First-principles data

According to rSCAN, LuZrPt₄ intermetallic (#216) has a density of states within about 0.2 eV of the Fermi level of 0.638 states/eV per atom.

According to DFT-PBEsol, LuHgSn intermetallic (#216) has a density of states within about 0.2 eV of the Fermi level of 0.604 states/eV per atom, a mean Fermi velocity of 6.093 10⁵ m/s, a shear modulus (Hill average) of 2.14 GPa, a Young's modulus (Hill average) of 6.35 GPa, an elastic constant C11 of 68.91 GPa and an elastic constant C12 of 61.74 GPa.

At the revPBE+D3(BJ) level, CuO4I (I-42m) (on the lattice of AgO4I) (remark: doubtful) shows a density of states within about 0.2 eV of the Fermi level of 0.416 states/eV per atom.

At the DFT-r2SCAN level, hafnium silicide (HfSi) (#65) (keeping the TiSi lattice) shows a density of states within about 0.2 eV of the Fermi level of 0.293 states/eV per atom.